First-principles data

- rutile tin dioxide (P4₂/mnm), substitutional cadmium on the tin site, charge +1, spin 3/2, about C1 symmetry, nucleus: Sn with 6 O at 2.05 to 2.07 Å, 3.77 Å from the atom with the most spin, mean of 2 alike: DD-PBE0 on HSE06 geometries (remark: the isotropic part lacks core polarization) isotropic ¹¹⁹Sn hyperfine coupling a 48.0 MHz, axial ¹¹⁹Sn hyperfine coupling b (A∥ = a + 2b) -1.08 MHz